First-principles data

Within HLE16, GaO (space group Immm, No. 71) (under 2 GPa pressure) is found to have a computed Eg of 2.60 eV.
Zn3Sn3Sb5P (space group Cm, No. 8) was studied in DFT-r2SCAN, where its computed Eg equals 0.00 eV.
eta-AuSn4 (space group Ccce) (-1.6% biaxial strain in the (010) plane) was studied in DFT-PBEsol, where its computed Eg equals 0.00 eV.
AlNbO4 (space group P2_12_12, No. 18) was studied in evGW0@r2SCAN, where its computed Eg equals 4.10 eV.